a-InGaZnO4 (cooling rate 270 K/ps), In atom (bonded to 5 O; 3.28 Å from the defect) at interstitial H (charge -1; as a hydroxyl; nearest metals Ga at 2.3 Å, Ga at 2.8 Å, In at 3.3 Å, In at 3.3 Å and In at 3.6 Å); r2SCAN (remark: not checked against measurements; a learned potential made the glass; metals trap two of the electrons, and in HSE06 such forms are almost never as stable as charge +1; without the cell's charged background, about 0.2 eV higher per unit of positive charge; with the core hole its sign may differ); initial-state In 1s binding-energy shift (relative to its element's mean in the defect-free film) -0.16 eV; initial-state In 1s binding-energy shift (relative to the same atom without the defect) -0.07 eV
a-InZnO (In:Zn = 2:1), In atom (bonded to 6 O; 3.60 Å from the defect) at interstitial H (charge -1; as H on metal; nearest metals Zn at 1.7 Å, In at 2.0 Å, Zn at 2.7 Å, In at 2.8 Å and In at 3.2 Å); r2SCAN (remark: not checked against measurements; a learned potential made the glass; usually not the lowest form at this charge; without the cell's charged background, about 0.2 eV higher per unit of positive charge; with the core hole its sign may differ); initial-state In 1s binding-energy shift (relative to its element's mean in the defect-free film) -0.15 eV; initial-state In 1s binding-energy shift (relative to the same atom without the defect) 0.02 eV
amorphous multicomponent oxide with In, Ga and Zn cations in a mole ratio of 2:1:2, In atom (bonded to 5 O; 2.64 Å from the defect) at interstitial H (charge +1; as a hydroxyl; nearest metals Zn at 2.5 Å, Zn at 2.5 Å, Zn at 2.5 Å, In at 2.6 Å and In at 2.7 Å); r2SCAN (remark: not checked against measurements; a learned potential made the glass; the structure isn't a minimum in HSE06; without the cell's charged background, about 0.2 eV higher per unit of positive charge; with the core hole its sign may differ); initial-state In 1s binding-energy shift (relative to its element's mean in the defect-free film) -0.42 eV; initial-state In 1s binding-energy shift (relative to the same atom without the defect) -0.09 eV
amorphous In2O3, In atom (bonded to 6 O; to 5 O without the defect; 3.70 Å from the defect) at an O vacancy holding two H (charge +2; as one H on metal and a hydroxyl; the missing O was bonded to 4 In; nearest metals In at 1.9 Å, In at 2.2 Å, In at 2.3 Å, In at 2.5 Å and In at 3.7 Å); r2SCAN (remark: not checked against measurements; a learned potential made the glass; without the cell's charged background, about 0.2 eV higher per unit of positive charge; with the core hole its sign may differ); initial-state In 1s binding-energy shift (relative to its element's mean in the defect-free film) -0.35 eV; initial-state In 1s binding-energy shift (relative to the same atom without the defect) 0.06 eV
a-InZnO (In:Zn = 5:1), In atom (with a share of the trapped electrons; neighbours O at 2.12, 2.16 and 2.19 Å; nearest metal Zn at 2.78 Å; 2.99 Å from the defect) at interstitial H (charge -1; as a hydroxyl; nearest metals Zn at 2.5 Å, In at 2.6 Å, In at 2.8 Å, In at 2.9 Å and In at 2.9 Å); r2SCAN (remark: not checked against measurements; a learned potential made the glass; it may ionize in a larger cell; metals trap two of the electrons, and in HSE06 such forms are almost never as stable as charge +1; includes a lasting rearrangement of the glass; without the cell's charged background, about 0.2 eV higher per unit of positive charge; with the core hole its sign may differ); initial-state In 1s binding-energy shift (relative to its element's mean in the defect-free film) 0.06 eV; initial-state In 1s binding-energy shift (relative to the same atom without the defect) 0.16 eV
amorphous multicomponent oxide with In, Ga and Zn cations in a mole ratio of 1:2:1, In atom (bonded to 4 O and 1 H; to 6 O without the defect; 1.81 Å from the defect) at an O vacancy holding one H (charge -1; as H on metal; the missing O was bonded to 1 In, 1 Ga and 1 Zn; nearest metals In at 2.0 Å, Zn at 2.1 Å, Ga at 2.6 Å, Ga at 3.2 Å and Zn at 3.5 Å); r2SCAN (remark: not checked against measurements; a learned potential made the glass; metals trap two of the electrons, and in HSE06 such forms are almost never as stable as charge +1; includes a lasting rearrangement of the glass; without the cell's charged background, about 0.2 eV higher per unit of positive charge; with the core hole its sign may differ); initial-state In 1s binding-energy shift (relative to its element's mean in the defect-free film) 0.10 eV; initial-state In 1s binding-energy shift (relative to the same atom without the defect) 0.17 eV
a-InGaO (In:Ga = 1:5), In atom (bonded to 6 O; 3.70 Å from the defect) at an O vacancy holding one H (charge -1; as H on metal; the missing O was bonded to 3 Ga; nearest metals Ga at 1.6 Å, In at 1.8 Å, Ga at 2.1 Å, Ga at 3.1 Å and Ga at 3.4 Å); r2SCAN (remark: not checked against measurements; a learned potential made the glass; metals trap two of the electrons, and in HSE06 such forms are almost never as stable as charge +1; without the cell's charged background, about 0.2 eV higher per unit of positive charge; with the core hole its sign may differ); initial-state In 1s binding-energy shift (relative to its element's mean in the defect-free film) -0.47 eV; initial-state In 1s binding-energy shift (relative to the same atom without the defect) 0.11 eV
amorphous multicomponent oxide with In, Ga and Zn cations in a mole ratio of 2:1:1, In atom (bonded to 6 O; 2.99 Å from the defect) at interstitial H (charge +1; as a hydroxyl; nearest metals In at 2.4 Å, In at 2.5 Å, Ga at 2.6 Å, In at 2.8 Å and In at 3.0 Å); r2SCAN (remark: not checked against measurements; a learned potential made the glass; without the cell's charged background, about 0.2 eV higher per unit of positive charge; with the core hole its sign may differ); initial-state In 1s binding-energy shift (relative to its element's mean in the defect-free film) 0.18 eV; initial-state In 1s binding-energy shift (relative to the same atom without the defect) 0.08 eV
a-InZnO (In:Zn = 1:2), In atom (bonded to 5 O; to 6 O without the defect; 2.59 Å from the defect) at an O vacancy (charge 0; the missing O was bonded to 2 In and 2 Zn; nearest metals In at 1.5 Å, Zn at 1.9 Å, In at 2.6 Å, Zn at 3.0 Å and Zn at 3.0 Å); r2SCAN (remark: not checked against measurements; a learned potential made the glass; with the core hole its sign may differ); initial-state In 1s binding-energy shift (relative to its element's mean in the defect-free film) 0.23 eV; initial-state In 1s binding-energy shift (relative to the same atom without the defect) 0.24 eV
amorphous multicomponent oxide with In, Ga and Zn cations in a mole ratio of 10:1:1, In atom (bonded to 6 O; 3.17 Å from the defect) at interstitial H (charge -1; as H on metal; nearest metals In at 1.8 Å, In at 1.8 Å, In at 3.2 Å, In at 3.3 Å and In at 3.5 Å); r2SCAN (remark: not checked against measurements; a learned potential made the glass; usually not the lowest form at this charge; includes a lasting rearrangement of the glass; without the cell's charged background, about 0.2 eV higher per unit of positive charge; with the core hole its sign may differ); initial-state In 1s binding-energy shift (relative to its element's mean in the defect-free film) -0.14 eV; initial-state In 1s binding-energy shift (relative to the same atom without the defect) -0.12 eV
a-InGaO (In:Ga = 3:1), In atom (bonded to 5 O; 3.88 Å from the defect) at an O vacancy (charge +2; the missing O was bonded to 3 In; nearest metals In at 2.2 Å, In at 2.3 Å, In at 2.3 Å, In at 3.6 Å and In at 3.6 Å); r2SCAN (remark: not checked against measurements; a learned potential made the glass; without the cell's charged background, about 0.2 eV higher per unit of positive charge; with the core hole its sign may differ); initial-state In 1s binding-energy shift (relative to its element's mean in the defect-free film) 0.47 eV; initial-state In 1s binding-energy shift (relative to the same atom without the defect) 0.41 eV
amorphous In-Ga-Zn oxide (In:Ga:Zn = 4:1:1), In atom (bonded to 5 O; 3.91 Å from the defect) at an O vacancy holding one H (charge +1; as H on metal; the missing O was bonded to 3 In and 1 Ga; nearest metals In at 2.2 Å, In at 2.2 Å, In at 2.3 Å, Ga at 2.4 Å and In at 3.1 Å); r2SCAN (remark: not checked against measurements; a learned potential made the glass; without the cell's charged background, about 0.2 eV higher per unit of positive charge; with the core hole its sign may differ); initial-state In 1s binding-energy shift (relative to its element's mean in the defect-free film) 0.08 eV; initial-state In 1s binding-energy shift (relative to the same atom without the defect) 0.12 eV